Simulation summary

K2AsPH2 in P1 | DFT-PBEsol (remark: doubtful) | directionally averaged hole effective mass (harmonic mean): 1.997 mₑ
Ga2TeS in C2/m, ultrathin sheet, 1 layer | GLLB-SC | directionally averaged hole effective mass (harmonic mean): 0.222 mₑ
BaCu2Si (010) surface in Pmmn, 13.1 Å film | vdW-DF3-opt2 | γ_surf: 1.02 J/m^2
Sr3CoPtO6 in R-3c, Al_Pt, 1 in 4 | AK13 | total spin moment ms of the cell: 13 Bohr magnetons | maximum local spin moment: 2.720 Bohr magnetons
MgCu2SiS4 in Pmn21, Ru substituting for Si, 1 in 4 | RS-DDH (remark: doubtful) | calculated width of the largest electronic gap close to EF: 1.784 eV; vs lab value: undoped MgCu2SiS4 (orthorhombic, Pmn21): band gap 3.2 eV
TaCu2Al (110) surface in P4mm, 9.9 Å film | r2SCAN+SOC | E_vac − EF: 4.39 eV
WMo3C4 in Pmn21, Vac_C⁰ (next to 4 Mo and 2 W), 32-atom cell | rev-vdW-DF2 | near-Fermi-level density of states (DOS, window half-width ≈ 0.4 eV): 0.291 states/eV per atom
MoZn6 in Fm-3m | DFT-PBEsol | near-Fermi-level density of states (DOS, window half-width ≈ 0.4 eV): 0.671 states/eV per atom